DFT-PBE predicts that ordered Cd0.5Hg0.5Te (P2) ((2,2) superlattice) has a V/N of 33 Å3/atom.